Relaxed structures from a DFT study of Na on Zn's site at the perfect screw dislocation in ZnSe (F-43m)

They can include metastable forms and reference structures, such as a clean host or a free molecule. Learned potentials proposed many of the starting structures, and made any amorphous part.

The defect in the dipole's cell (NaSe288Zn287, net moment 1 μB), relaxed in r2SCAN:
576
Lattice="21.2817 -19.6264 2.0022 20.5827 19.6264 -2.0039 0 0 16.0278" pbc="T T T"
Zn 30.052 10.239 -0.964
Se 13.779 9.358 -0.83
Zn 13.803 6.898 -0.696
Se 27.72 9.469 -0.749
Zn 16.1 10.166 -0.667
Se 16.089 12.621 -0.693
Se 20.759 9.389 -0.569
Zn 23.071 10.226 -0.592
Se 23.061 12.683 -0.558
Zn 18.401 13.445 -0.567
Zn 25.376 13.513 -0.635
Se 18.464 6.094 -0.516
Se 25.416 6.172 -0.528
Zn 20.773 6.933 -0.476
Se 18.376 15.897 -0.448
Zn 20.677 16.74 -0.39
Zn 18.499 3.64 -0.318
Zn 25.441 3.72 -0.308
Se 23.147 2.87 -0.243
Se 20.59 19.189 -0.13
Se 20.98 -0.427 0.09
Zn 16.361 0.351 0.074
Zn 23.269 0.43 0.115
Se 14.093 -0.503 0.168
Zn 21.04 -2.875 0.34
Se 27.948 -0.353 0.287
Se 5.658 2.917 0.303
Se 25.703 -3.641 0.443
Zn 35.894 3.59 0.406
Zn 14.108 -2.926 0.541
Zn 30.238 0.505 0.473
Zn 28.018 -2.809 0.573
Se 33.606 2.731 0.63
Zn 7.929 3.796 0.582
Se 7.961 6.224 0.714
Se 30.381 -6.933 0.804
Zn 11.801 -6.166 0.904
Se 11.801 -3.728 0.933
Se 32.67 -3.653 0.922
Zn 31.225 6.959 0.9
Zn 32.692 -6.114 1.016
Se 10.288 9.399 0.953
Se 31.225 9.413 1.006
Zn 10.307 6.942 1.059
Zn 12.61 10.2 1.14
Se 9.464 -6.932 1.153
Se 28.887 6.256 1.249
Se 12.684 2.731 1.322
Se 14.968 6.061 1.341
Zn 26.556 10.263 1.284
Se 26.554 12.72 1.348
Zn 14.913 13.443 1.293
Zn 7.101 -2.858 1.42
Zn 34.989 -2.915 1.362
Zn 28.863 3.831 1.395
Se 17.27 9.355 1.353
Se 24.244 9.431 1.408
Zn 19.583 10.187 1.428
Se 19.573 12.644 1.437
Se 4.772 -3.652 1.525
Zn 14.988 3.591 1.536
Se 21.949 6.135 1.541
Zn 17.282 6.896 1.463
Zn 24.256 6.976 1.481
Zn 21.883 13.479 1.457
Se 34.917 -0.48 1.634
Se 21.856 15.935 1.594
Se 19.689 2.834 1.722
Se 26.608 2.891 1.695
Zn 21.988 3.682 1.746
Se 6.892 -0.379 1.809
Zn 2.288 0.429 1.892
Zn 37.213 0.357 1.865
Se 17.535 -0.464 2.102
Se 24.438 -0.389 2.148
Zn 12.798 0.292 2.079
Zn 19.819 0.392 2.07
Zn 22.3 -15.941 2.249
Zn 26.744 0.448 2.244
Zn 8.999 0.631 2.24
Se 20.008 -16.8 2.255
Zn 4.48 3.739 2.319
Se 22.28 -13.492 2.436
Se 22.212 -3.684 2.363
Zn 17.573 -2.91 2.372
Zn 24.517 -2.835 2.417
Se 37.097 2.782 2.364
Zn 17.624 -12.732 2.498
Zn 24.58 -12.641 2.5
Zn 19.928 -9.433 2.53
Se 19.925 -6.981 2.511
Zn 22.231 -6.135 2.501
Se 15.278 -3.753 2.536
Se 15.317 -13.573 2.615
Se 17.621 -10.277 2.598
Se 24.581 -10.192 2.561
Se 26.891 -6.907 2.618
Zn 15.284 -6.197 2.634
Se 29.193 -3.641 2.615
Se 31.45 -0.29 2.624
Se 9.143 3.006 2.61
Zn 26.892 -9.355 2.688
Zn 12.974 -9.445 2.803
Zn 29.213 -6.094 2.776
Zn 32.334 3.707 2.791
Se 12.968 -6.997 2.878
Zn 31.478 -2.724 2.857
Se 32.422 6.148 2.853
Se 33.874 -6.97 3.041
Zn 10.651 -2.85 2.966
Se 11.476 6.092 3.109
Zn 30.055 10.236 3.051
Zn 8.299 -6.095 3.197
Se 10.783 -0.45 3.225
Zn 11.526 3.632 3.227
Se 13.779 9.358 3.171
Se 30.057 3.019 3.312
Zn 13.802 6.899 3.308
Zn 27.729 7.006 3.299
Se 27.726 9.458 3.272
Zn 16.097 10.171 3.336
Se 16.084 12.626 3.309
Se 36.176 -3.735 3.368
Se 8.305 -3.631 3.366
Se 20.757 9.392 3.439
Zn 23.069 10.227 3.418
Zn 18.396 13.449 3.438
Zn 25.375 13.514 3.376
Se 18.463 6.097 3.49
Se 25.427 6.17 3.486
Zn 20.773 6.936 3.531
Se 23.06 12.685 3.451
Zn 3.58 -2.855 3.561
Zn 38.481 -2.915 3.561
Zn 33.659 0.394 3.646
Se 16.2 2.788 3.596
Se 18.373 15.902 3.556
Zn 20.675 16.743 3.615
Zn 18.498 3.642 3.69
Zn 25.467 3.716 3.689
Se 38.422 -0.47 3.824
Se 23.167 2.871 3.773
Se 3.456 -0.402 3.863
Zn 40.704 0.389 3.897
Zn 5.715 0.493 3.862
Se 20.589 19.192 3.875
Se 20.991 -0.424 4.103
Zn 16.361 0.352 4.082
Zn 23.286 0.428 4.126
Se 23.479 -16.757 4.23
Se 14.095 -0.503 4.176
Se 27.935 -0.383 4.226
Zn 18.814 -15.991 4.289
Zn 21.044 -2.873 4.349
Se 5.658 2.915 4.309
Zn 21.101 -12.69 4.45
Se 18.745 -3.72 4.386
Se 25.685 -3.666 4.447
Zn 35.88 3.586 4.422
Se 18.798 -13.539 4.481
Se 25.757 -13.445 4.505
Se 21.097 -10.239 4.53
Se 23.399 -6.945 4.517
Zn 18.759 -6.17 4.514
Zn 14.109 -2.925 4.549
Zn 16.46 -9.456 4.617
Zn 23.403 -9.395 4.557
Se 16.454 -7.007 4.627
Zn 25.708 -6.11 4.599
Zn 27.983 -2.786 4.555
Se 33.569 2.74 4.625
Zn 7.929 3.794 4.588
Zn 14.167 -12.718 4.651
Zn 28.06 -12.606 4.699
Se 28.067 -10.163 4.711
Se 7.96 6.222 4.721
Se 14.145 -10.267 4.778
Se 30.386 -6.933 4.81
Zn 30.399 -9.388 4.924
Zn 11.802 -6.167 4.913
Se 11.801 -3.728 4.941
Se 32.686 -3.663 4.901
Zn 31.241 6.944 4.914
Zn 32.704 -6.115 5.004
Na 30.33 0.822 5.016
Se 10.288 9.396 4.959
Se 31.227 9.399 5.019
Zn 10.306 6.94 5.065
Zn 12.612 10.195 5.143
Se 9.466 -6.934 5.164
Se 12.684 2.731 5.328
Se 14.967 6.061 5.347
Se 28.912 6.204 5.286
Zn 26.557 10.259 5.298
Zn 14.909 13.445 5.296
Zn 7.1 -2.858 5.428
Zn 34.994 -2.888 5.353
Zn 28.935 3.764 5.388
Se 17.267 9.357 5.357
Se 24.243 9.429 5.417
Zn 19.579 10.19 5.434
Se 19.569 12.646 5.442
Se 26.554 12.716 5.358
Se 4.77 -3.651 5.533
Zn 14.987 3.592 5.542
Se 21.949 6.135 5.548
Zn 17.279 6.898 5.468
Zn 24.257 6.973 5.488
Zn 21.88 13.481 5.464
Se 34.978 -0.453 5.607
Se 21.853 15.937 5.6
Se 19.691 2.835 5.728
Se 26.651 2.891 5.705
Zn 21.99 3.683 5.749
Se 6.89 -0.38 5.817
Zn 37.256 0.365 5.844
Zn 2.287 0.429 5.898
Se 17.537 -0.463 6.109
Zn 12.797 0.291 6.085
Zn 19.821 0.393 6.078
Se 24.46 -0.39 6.172
Zn 26.766 0.436 6.153
Zn 8.998 0.629 6.248
Se 20.009 -16.799 6.258
Zn 22.301 -15.939 6.254
Zn 4.479 3.737 6.325
Se 22.28 -13.492 6.442
Se 22.216 -3.683 6.372
Zn 17.573 -2.91 6.38
Zn 24.522 -2.841 6.42
Se 37.107 2.788 6.366
Zn 17.619 -12.735 6.508
Zn 24.58 -12.641 6.507
Zn 19.926 -9.434 6.538
Se 19.926 -6.981 6.519
Zn 22.231 -6.136 6.509
Se 15.279 -3.754 6.545
Se 15.31 -13.576 6.623
Se 17.62 -10.279 6.606
Se 24.581 -10.192 6.568
Se 26.892 -6.91 6.625
Zn 15.283 -6.198 6.642
Se 29.214 -3.64 6.61
Se 9.142 3.004 6.617
Zn 26.892 -9.358 6.695
Zn 12.974 -9.449 6.813
Zn 29.212 -6.09 6.776
Zn 32.385 3.621 6.82
Se 12.967 -7.001 6.887
Se 31.759 -0.548 6.93
Se 32.405 6.078 6.87
Se 33.873 -6.977 7.046
Zn 10.65 -2.852 6.973
Zn 31.575 -2.945 6.954
Se 11.475 6.091 7.117
Zn 30.054 10.228 7.059
Zn 8.298 -6.097 7.206
Se 10.782 -0.452 7.232
Zn 11.525 3.63 7.234
Se 13.776 9.356 7.18
Zn 13.801 6.897 7.315
Zn 27.734 6.984 7.314
Se 27.728 9.438 7.28
Zn 16.095 10.17 7.342
Se 16.083 12.625 7.314
Se 36.178 -3.731 7.366
Se 8.303 -3.633 7.375
Se 30.103 2.807 7.42
Se 20.754 9.392 7.444
Zn 23.066 10.227 7.424
Zn 18.394 13.45 7.444
Zn 25.372 13.513 7.383
Se 18.461 6.097 7.495
Se 25.428 6.159 7.492
Zn 20.769 6.936 7.535
Se 23.057 12.685 7.457
Zn 3.578 -2.854 7.569
Zn 38.481 -2.908 7.567
Se 16.199 2.788 7.602
Se 18.372 15.904 7.563
Zn 20.674 16.745 7.622
Zn 18.497 3.642 7.695
Zn 25.474 3.706 7.692
Se 38.422 -0.463 7.834
Zn 33.854 0.31 7.754
Se 23.173 2.869 7.776
Se 3.454 -0.401 7.87
Zn 40.706 0.391 7.906
Zn 5.713 0.493 7.87
Se 20.589 19.194 7.885
Se 20.995 -0.425 8.11
Zn 16.36 0.352 8.089
Zn 23.287 0.43 8.14
Se 23.478 -16.757 8.235
Se 14.094 -0.504 8.183
Zn 18.82 -15.984 8.292
Se 27.971 -0.369 8.285
Se 5.657 2.915 8.316
Se 18.745 -3.723 8.393
Zn 21.044 -2.874 8.357
Zn 35.907 3.593 8.434
Se 18.803 -13.533 8.489
Se 25.755 -13.447 8.511
Zn 21.106 -12.685 8.456
Se 21.102 -10.233 8.537
Se 23.408 -6.935 8.524
Zn 18.755 -6.174 8.521
Se 25.711 -3.644 8.453
Zn 30.285 0.384 8.517
Zn 16.45 -9.467 8.625
Zn 23.409 -9.387 8.564
Se 16.45 -7.016 8.635
Zn 25.719 -6.096 8.603
Zn 14.108 -2.927 8.557
Zn 28.036 -2.827 8.571
Zn 7.928 3.792 8.596
Zn 14.146 -12.747 8.664
Zn 28.059 -12.61 8.706
Se 28.063 -10.168 8.719
Se 33.631 2.707 8.658
Se 7.959 6.22 8.729
Se 14.135 -10.29 8.787
Se 30.383 -6.947 8.817
Zn 30.394 -9.399 8.93
Zn 11.8 -6.17 8.921
Se 11.8 -3.732 8.948
Zn 31.231 6.923 8.919
Se 32.734 -3.767 8.995
Se 10.286 9.391 8.969
Se 31.223 9.381 9.023
Zn 32.72 -6.202 9.053
Zn 10.305 6.936 9.074
Se 9.464 -6.941 9.171
Zn 12.616 10.169 9.168
Se 12.682 2.73 9.335
Se 28.917 6.139 9.284
Zn 26.556 10.253 9.299
Zn 14.924 13.419 9.317
Zn 35.028 -2.95 9.386
Zn 7.097 -2.859 9.435
Zn 28.932 3.685 9.449
Se 14.964 6.061 9.355
Se 17.264 9.356 9.364
Se 24.241 9.425 9.419
Zn 19.577 10.19 9.44
Se 19.567 12.647 9.449
Se 26.553 12.712 9.361
Se 4.767 -3.651 9.541
Zn 14.985 3.591 9.548
Zn 17.277 6.897 9.474
Zn 24.254 6.969 9.492
Zn 21.877 13.482 9.47
Se 21.946 6.134 9.551
Se 21.851 15.938 9.609
Se 35.035 -0.515 9.717
Se 19.691 2.834 9.731
Se 26.633 2.882 9.724
Se 6.887 -0.381 9.825
Zn 21.99 3.682 9.753
Zn 2.287 0.432 9.906
Zn 37.296 0.359 9.884
Se 17.536 -0.465 10.115
Zn 12.795 0.291 10.091
Zn 19.82 0.392 10.084
Se 24.472 -0.391 10.176
Zn 26.771 0.458 10.227
Se 20.013 -16.796 10.262
Zn 22.304 -15.937 10.26
Zn 8.994 0.629 10.257
Zn 4.481 3.741 10.332
Se 22.282 -13.489 10.449
Se 22.221 -3.681 10.378
Zn 17.572 -2.912 10.387
Zn 24.528 -2.841 10.426
Se 37.127 2.783 10.378
Zn 17.625 -12.73 10.515
Zn 24.582 -12.638 10.514
Zn 19.928 -9.431 10.545
Se 19.928 -6.978 10.526
Zn 22.234 -6.134 10.515
Se 15.318 -13.572 10.633
Se 17.621 -10.276 10.613
Se 24.582 -10.189 10.575
Se 26.894 -6.903 10.631
Zn 15.28 -6.203 10.649
Se 15.277 -3.758 10.551
Se 29.21 -3.641 10.63
Se 9.141 3.003 10.625
Zn 26.893 -9.353 10.701
Se 31.559 -0.389 10.708
Zn 12.968 -9.46 10.818
Zn 29.219 -6.099 10.784
Zn 32.399 3.631 10.807
Se 12.965 -7.009 10.893
Zn 31.535 -2.837 10.894
Se 32.406 6.085 10.877
Zn 10.649 -2.853 10.979
Se 33.888 -7.008 11.089
Se 11.475 6.089 11.125
Zn 30.051 10.224 11.06
Zn 8.296 -6.1 11.211
Se 10.78 -0.454 11.238
Zn 11.525 3.628 11.242
Se 13.781 9.349 11.203
Zn 13.803 6.89 11.329
Zn 27.738 6.97 11.299
Se 27.728 9.428 11.276
Se 16.09 12.613 11.336
Se 36.196 -3.761 11.404
Se 8.302 -3.635 11.38
Se 20.754 9.391 11.448
Zn 16.101 10.16 11.357
Zn 23.065 10.226 11.426
Zn 25.371 13.516 11.384
Se 30.105 2.868 11.484
Se 18.459 6.096 11.5
Se 25.425 6.162 11.496
Zn 20.767 6.935 11.54
Se 23.057 12.684 11.46
Zn 18.4 13.443 11.458
Zn 3.575 -2.852 11.575
Zn 38.492 -2.92 11.584
Se 16.197 2.787 11.607
Se 18.375 15.896 11.582
Zn 20.675 16.742 11.635
Zn 33.751 0.379 11.683
Zn 18.495 3.641 11.699
Zn 25.461 3.713 11.71
Se 23.164 2.868 11.781
Se 38.44 -0.475 11.87
Se 3.451 -0.399 11.88
Zn 40.717 0.391 11.925
Zn 5.711 0.495 11.878
Se 20.588 19.19 11.905
Se 20.996 -0.425 12.114
Zn 16.357 0.35 12.093
Zn 23.289 0.428 12.142
Se 23.48 -16.754 12.242
Se 14.091 -0.506 12.188
Zn 18.835 -15.982 12.302
Se 27.945 -0.365 12.312
Se 5.656 2.917 12.324
Se 18.745 -3.723 12.399
Zn 21.045 -2.874 12.362
Zn 35.907 3.585 12.433
Se 18.806 -13.532 12.496
Se 25.758 -13.443 12.518
Zn 21.108 -12.683 12.464
Se 21.103 -10.232 12.544
Se 23.408 -6.934 12.531
Zn 18.756 -6.174 12.528
Se 25.706 -3.643 12.463
Zn 30.219 0.5 12.463
Zn 16.45 -9.466 12.632
Zn 23.409 -9.386 12.571
Se 16.45 -7.015 12.642
Zn 25.719 -6.096 12.612
Zn 14.106 -2.928 12.562
Zn 28.024 -2.823 12.589
Zn 7.928 3.795 12.603
Zn 14.149 -12.744 12.671
Zn 28.061 -12.604 12.713
Se 28.066 -10.161 12.725
Se 33.618 2.721 12.662
Se 7.96 6.224 12.735
Se 14.136 -10.288 12.794
Se 30.384 -6.935 12.827
Zn 30.398 -9.391 12.937
Zn 11.799 -6.173 12.926
Se 32.701 -3.687 12.95
Zn 31.225 6.933 12.924
Zn 32.705 -6.141 13.039
Se 11.799 -3.733 12.954
Se 10.287 9.398 12.975
Se 31.222 9.391 13.028
Zn 10.307 6.941 13.081
Se 9.463 -6.945 13.175
Zn 12.609 10.198 13.17
Se 12.684 2.729 13.343
Se 28.903 6.178 13.296
Zn 26.553 10.262 13.289
Zn 14.914 13.433 13.322
Zn 7.098 -2.857 13.44
Zn 35.012 -2.923 13.384
Se 14.969 6.057 13.366
Se 17.271 9.35 13.377
Se 24.24 9.429 13.423
Se 26.552 12.719 13.362
Se 4.769 -3.649 13.544
Zn 28.911 3.732 13.478
Zn 17.282 6.892 13.485
Zn 24.249 6.973 13.495
Zn 19.583 10.184 13.45
Se 19.575 12.641 13.459
Zn 21.884 13.478 13.478
Zn 14.988 3.588 13.558
Se 21.942 6.135 13.555
Se 21.857 15.934 13.616
Se 34.967 -0.489 13.668
Se 19.683 2.833 13.736
Se 26.62 2.896 13.736
Se 6.89 -0.379 13.83
Zn 21.98 3.683 13.757
Zn 2.286 0.431 13.919
Zn 37.247 0.356 13.881
Se 17.532 -0.466 14.119
Zn 12.797 0.291 14.099
Zn 19.814 0.391 14.085
Se 24.463 -0.386 14.184
Se 20.019 -16.797 14.274
Zn 22.308 -15.936 14.269
Zn 26.759 0.473 14.257
Zn 8.998 0.631 14.26
Zn 4.48 3.74 14.34
Se 22.219 -3.681 14.385
Zn 17.571 -2.913 14.392
Zn 24.524 -2.836 14.438
Se 37.118 2.781 14.384
Se 22.284 -13.488 14.456
Zn 17.623 -12.732 14.521
Zn 24.584 -12.637 14.521
Se 19.927 -6.979 14.532
Zn 22.233 -6.133 14.523
Se 15.316 -13.577 14.639
Se 17.621 -10.278 14.62
Se 24.584 -10.188 14.582
Zn 19.928 -9.432 14.552
Se 26.893 -6.901 14.639
Se 15.276 -3.757 14.557
Se 29.203 -3.634 14.639
Se 31.514 -0.345 14.644
Se 9.143 3.006 14.631
Zn 26.894 -9.351 14.708
Zn 15.28 -6.201 14.655
Zn 12.968 -9.455 14.825
Zn 29.215 -6.091 14.794
Zn 32.358 3.653 14.83
Se 12.964 -7.005 14.899
Zn 31.518 -2.795 14.882
Se 32.403 6.102 14.882
Zn 10.65 -2.852 14.985
Se 33.871 -6.969 15.081
Se 11.476 6.092 15.131
Zn 8.297 -6.097 15.214
Se 10.781 -0.452 15.245
Zn 11.526 3.631 15.248
Zn 27.711 7.024 15.29
Se 36.174 -3.744 15.403
Se 8.303 -3.632 15.385
Se 30.08 2.882 15.483
Zn 3.581 -2.854 15.582
Zn 38.478 -2.917 15.592
Se 16.2 2.787 15.617
Zn 33.712 0.392 15.66
Se 38.4 -0.473 15.871
Se 3.458 -0.401 15.886
Zn 40.689 0.387 15.932
Zn 5.716 0.495 15.884
Se 23.479 -16.755 16.253
Zn 18.829 -15.986 16.308
Se 18.742 -3.724 16.405
Se 18.805 -13.535 16.501
Se 25.757 -13.444 16.526
Zn 21.107 -12.685 16.47
Se 23.408 -6.935 16.538
Zn 18.755 -6.174 16.534
Se 21.103 -10.233 16.55
Zn 16.451 -9.465 16.638
Zn 23.409 -9.387 16.578
Se 16.45 -7.014 16.648
Zn 25.718 -6.093 16.621
Zn 14.15 -12.74 16.675
Zn 28.061 -12.605 16.72
Se 28.066 -10.161 16.732
Se 14.136 -10.284 16.8
Zn 30.398 -9.389 16.945
